the gas-phase ion-pair formation e⁻ + SiH3(NC4H8) → SiH2(NC4H8)⁺ + H⁻ + e⁻, ligand: pyrrolidino
functional: r²SCAN-D4//ωB97X-D3(BJ)
remark: not checked against measurements
thermochemical threshold energy at 0 K: 9.15 eV